DFT results

barium copper hydride (Ba2CuH6) in I4/mmm | SevenNet-0 (machine-learned potential) | G_VRH: 15.13 GPa | aggregate Young's modulus Y (VRH): 40.36 GPa | C11: 53.23 GPa | C12: 33.75 GPa | C13: 32.43 GPa | C33: 61.18 GPa
intermetallic Fe4Co4PtNi in Amm2 | SevenNet-l3i5 (machine-learned potential) | G_VRH: 72.41 GPa | aggregate Young's modulus Y (VRH): 196.3 GPa | Voigt-Reuss-Hill Poisson ratio ν_VRH: 0.355 | isotropic aggregate VP: 5.596 km/s | speed of sound (shear waves, polycrystal): 2.651 km/s | Debye temperature ΘD from the average sound velocity: 393.5 K
intermetallic TaCu2Al in P6_3/mmc | PET-OMat-S (machine-learned potential) | G_VRH: 66.47 GPa | aggregate Young's modulus Y (VRH): 175.1 GPa | C11: 242.1 GPa | C12: 136.2 GPa | C13: 99.63 GPa | C33: 281.5 GPa
copper gallium aluminum oxide (Cu2GaAlO4) in P-3m1 | PBEsol | G_VRH: 70.71 GPa | aggregate Young's modulus Y (VRH): 186.8 GPa | C11: 267.8 GPa | C12: 82.45 GPa | C13: 102.6 GPa
intermetallic Au2CuIn2 in C2/m | PET-OMat-S (machine-learned potential) (remark: doubtful: it relaxed to a cell whose proportions differ from the given one's by over 8%) | G_VRH: 10.56 GPa | aggregate Young's modulus Y (VRH): 30.00 GPa | Voigt-Reuss-Hill Poisson ratio ν_VRH: 0.421 | isotropic aggregate VP: 2.568 km/s | speed of sound (shear waves, polycrystal): 0.950 km/s | Debye temperature ΘD from the average sound velocity: 119.3 K
Ti5Mo3C2N2 in C2 | PET-MAD-S 1.6 (machine-learned potential) | G_VRH: 95.78 GPa | aggregate Young's modulus Y (VRH): 246.8 GPa | Voigt-Reuss-Hill Poisson ratio ν_VRH: 0.288 | isotropic aggregate VP: 7.101 km/s | speed of sound (shear waves, polycrystal): 3.873 km/s | Debye temperature ΘD from the average sound velocity: 553.4 K
PbSi4O9 in C2 | r2SCAN | G_VRH: 80.40 GPa | aggregate Young's modulus Y (VRH): 204.6 GPa | Voigt-Reuss-Hill Poisson ratio ν_VRH: 0.272 | isotropic aggregate VP: 7.209 km/s | speed of sound (shear waves, polycrystal): 4.033 km/s
strontium tin selenide (Sr3SnSe) in Pm-3m | PET-MAD-S 1.6 (machine-learned potential) | G_VRH: 20.60 GPa | aggregate Young's modulus Y (VRH): 52.11 GPa | C11: 92.38 GPa | C12: 9.17 GPa | C44: 12.33 GPa | Voigt-Reuss-Hill Poisson ratio ν_VRH: 0.265
manganese nickel fluoride (MnNiF6) in R-3 | vdW-DF2 | G_VRH: 35.67 GPa | aggregate Young's modulus Y (VRH): 83.05 GPa | C11: 77.43 GPa | C12: -2.36 GPa | C13: 36.35 GPa | C33: 109.0 GPa
YSeF in C2/m | SevenNet-0+D3(BJ) (machine-learned potential) | G_VRH: 22.09 GPa | aggregate Young's modulus Y (VRH): 59.48 GPa | Voigt-Reuss-Hill Poisson ratio ν_VRH: 0.346
CdInAsS in R3m | SOGGA | G_VRH: 21.94 GPa | aggregate Young's modulus Y (VRH): 58.59 GPa | C11: 95.29 GPa | C12: 44.65 GPa | C13: 38.16 GPa | C33: 99.49 GPa
InAl5P5Sb in Cm | MACE-MPA-0 (machine-learned potential) | G_VRH: 38.37 GPa | aggregate Young's modulus Y (VRH): 99.91 GPa | Voigt-Reuss-Hill Poisson ratio ν_VRH: 0.302 | Vickers hardness HV from an empirical formula: 5.793 GPa | isotropic aggregate VP: 6.524 km/s | speed of sound (shear waves, polycrystal): 3.474 km/s
Al3ScO6 in R-3 | r2SCAN | G_VRH: 86.12 GPa | aggregate Young's modulus Y (VRH): 228.4 GPa | C11: 326.5 GPa | C12: 161.2 GPa | C13: 168.9 GPa
FePt4Ni4 in I4/mmm | MACE-MPA-0 (machine-learned potential) | G_VRH: 89.32 GPa | aggregate Young's modulus Y (VRH): 236.8 GPa | C11: 346.0 GPa | C12: 141.0 GPa | C13: 187.4 GPa | C33: 310.3 GPa
BaMgPF in P4/nmm | r2SCAN+rVV10 | G_VRH: 33.03 GPa | aggregate Young's modulus Y (VRH): 82.41 GPa | C11: 116.5 GPa | C12: 19.28 GPa | C13: 37.75 GPa
intermetallic Ti3Mo4 in I4/mmm | PET-MAD-S 1.6 (machine-learned potential) | G_VRH: 40.95 GPa | aggregate Young's modulus Y (VRH): 113.0 GPa | C11: 240.3 GPa | C12: 114.8 GPa | C13: 118.5 GPa | C33: 221.6 GPa
Au6InO8 in Fm-3m | MACE-MPA-0 (machine-learned potential) | G_VRH: 10.73 GPa | aggregate Young's modulus Y (VRH): 31.15 GPa | C11: 121.1 GPa | C12: 99.80 GPa | C44: 10.78 GPa | Voigt-Reuss-Hill Poisson ratio ν_VRH: 0.451
Ga3Se2S in P3m1, at 3 GPa | rev-vdW-DF2 | G_VRH: 28.90 GPa | aggregate Young's modulus Y (VRH): 73.25 GPa | C11: 115.0 GPa | C12: 36.24 GPa | C13: 26.83 GPa
barium lithium arsenide (BaLi4As2) in R-3m | PET-OMat-S (machine-learned potential) | G_VRH: 28.51 GPa | aggregate Young's modulus Y (VRH): 66.84 GPa | C11: 79.39 GPa | C12: 15.20 GPa | C13: 9.22 GPa | C33: 79.92 GPa
SnMn2F6 in P-31m | MACE-MPA-0 (machine-learned potential) | G_VRH: 21.94 GPa | aggregate Young's modulus Y (VRH): 59.03 GPa | C11: 101.7 GPa | C12: 59.63 GPa | C13: 47.21 GPa | C33: 74.05 GPa
calcium chromium nitride (Ca2CrN3) in P-1 | MACE-MPA-0 (machine-learned potential) | G_VRH: 41.25 GPa | aggregate Young's modulus Y (VRH): 105.8 GPa | Voigt-Reuss-Hill Poisson ratio ν_VRH: 0.282 | isotropic aggregate VP: 6.244 km/s | speed of sound (shear waves, polycrystal): 3.440 km/s | Debye temperature ΘD from the average sound velocity: 475.5 K
Sn6CSe2 in C2/m | PET-OMat-S (machine-learned potential) | G_VRH: 13.43 GPa | aggregate Young's modulus Y (VRH): 35.29 GPa | Voigt-Reuss-Hill Poisson ratio ν_VRH: 0.314 | isotropic aggregate VP: 2.788 km/s | speed of sound (shear waves, polycrystal): 1.452 km/s | Debye temperature ΘD from the average sound velocity: 164.2 K
intermetallic Nb2Ru7 in C2/m | PET-OMat-S (machine-learned potential) | G_VRH: 75.86 GPa | aggregate Young's modulus Y (VRH): 207.3 GPa | Voigt-Reuss-Hill Poisson ratio ν_VRH: 0.366 | isotropic aggregate VP: 5.738 km/s | speed of sound (shear waves, polycrystal): 2.636 km/s | Debye temperature ΘD from the average sound velocity: 357.8 K
intermetallic TaCuAl in Imma | r2SCAN | G_VRH: 119.9 GPa | aggregate Young's modulus Y (VRH): 295.6 GPa | Voigt-Reuss-Hill Poisson ratio ν_VRH: 0.232 | isotropic aggregate VP: 5.725 km/s | speed of sound (shear waves, polycrystal): 3.380 km/s | Debye temperature ΘD from the average sound velocity: 459.2 K
intermetallic Cu4PdSn in C2 | MACE-MPA-0 (machine-learned potential) | G_VRH: 33.53 GPa | aggregate Young's modulus Y (VRH): 92.19 GPa | Voigt-Reuss-Hill Poisson ratio ν_VRH: 0.375 | isotropic aggregate VP: 4.225 km/s | speed of sound (shear waves, polycrystal): 1.890 km/s | Debye temperature ΘD from the average sound velocity: 262.6 K
scandium indium lead chloride (ScInPbCl6) in P312 | WC | G_VRH: 4.75 GPa | aggregate Young's modulus Y (VRH): 13.31 GPa | C44: 6.97 GPa | speed of sound (shear waves, polycrystal): 1.145 km/s | Debye temperature ΘD from the average sound velocity: 124.9 K
AuCu3-type YSn3 in Pm-3m | MACE-MPA-0 (machine-learned potential) | G_VRH: 18.10 GPa | aggregate Young's modulus Y (VRH): 49.37 GPa | C11: 73.13 GPa | C12: 54.15 GPa | C44: 27.84 GPa | Voigt-Reuss-Hill Poisson ratio ν_VRH: 0.364
gold nickel arsenide (Au5NiAs) in P4/mmm | HSE06 (remark: doubtful) | G_VRH: 22.12 GPa | aggregate Young's modulus Y (VRH): 62.48 GPa | Voigt-Reuss-Hill Poisson ratio ν_VRH: 0.412 | isotropic aggregate VP: 3.144 km/s | speed of sound (shear waves, polycrystal): 1.216 km/s | Debye temperature ΘD from the average sound velocity: 157.4 K
cadmium telluride (CdTe) in R3m | PBEsol | G_VRH: 13.88 GPa | aggregate Young's modulus Y (VRH): 37.43 GPa | C11: 61.18 GPa | C12: 33.77 GPa | C13: 27.86 GPa; vs experiment: CdTe (F-43m): shear modulus = 14 GPa (polycrystal, 298 K); CdTe (zincblende, F-43m): Young's modulus = 37 GPa
intermetallic Pd8CuAg in P4/m | EAM (force field) | G_VRH: 46.96 GPa | aggregate Young's modulus Y (VRH): 129.6 GPa | C11: 229.4 GPa | C12: 146.9 GPa | C13: 163.1 GPa | C33: 215.6 GPa
intermetallic Lu3RuGa2Zn3 in P-62m, on the lattice of Sc3RuGa2Zn3 | PBEsol (remark: doubtful) | G_VRH: 37.30 GPa | aggregate Young's modulus Y (VRH): 101.8 GPa | Voigt-Reuss-Hill Poisson ratio ν_VRH: 0.364 | isotropic aggregate VP: 4.079 km/s | speed of sound (shear waves, polycrystal): 1.884 km/s | Debye temperature ΘD from the average sound velocity: 246.3 K
strontium silver zinc antimonide (Sr2AgZn2Sb3) in P6_3/mmc, at 0.5 GPa | PBEsol | G_VRH: 18.73 GPa | aggregate Young's modulus Y (VRH): 49.99 GPa | C11: 100.4 GPa | C12: 44.79 GPa | C13: 29.05 GPa | C33: 63.53 GPa